[rVV10] trigonal Hf3Zr2S6Se4 in P3m1 (remark: without LO-TO splitting): top zone-centre optical mode = 323 cm^-1